First-principles data

At the r²SCAN+rVV10 level, Sr2Ca3Bi4 (space group P21/c) shows an average QTAIM charge of Sr of 1.37 e, an average QTAIM charge of Ca of 1.37 e and an average QTAIM charge of Bi of -1.71 e.